Calculated properties

| crystal | symmetry | system | theory | density of states N(E) averaged over approximately EF ± 0.4 eV [states/eV per atom] |
|---|---|---|---|---|
| Ti₂PdSi₂ (titanium palladium silicide) | P4/mbm | - | HSE | 0.362 |
| Ba-Ag-Zn compound BaAg₂Zn₂ | I4/mmm | Li dopant on a Zn site (Li_Zn), 1 in 10 | HSE | 0.426 |